We ran HSE06 on a Si–Sb defect pair (Si_i–Sb_Si) in Si-I (charge 0, spin 1/2, about Cs symmetry, nucleus: Si with 3 Si at 2.30 to 2.34 Å and 1 Sb at 2.45 Å, part of the defect, 2.45 Å from the atom with the most spin) (remark: the isotropic part lacks core polarization) and found that its ²⁹Si HFC A_xx (principal value of smallest magnitude) is 6.30 MHz, its ²⁹Si A-tensor principal component of second-largest magnitude is 8.46 MHz and its silicon-29 hyperfine interaction along the principal axis of strongest coupling is 10.6 MHz.